Formula & Symmetry & Method & Long-wavelength refractive index & High-frequency relative permittivity & n(589 nm) & Static electronic birefringence & Birefringence Δn at 589 nm & Abbe number \\
\hline
SnNa$_2$Br$_6$ & P$\bar{3}$1m & r²SCAN+rVV10 shifted to the HSE06 gap & 1.85 & 3.42 & 1.91 & 0.010 & 0.008 & 16 \\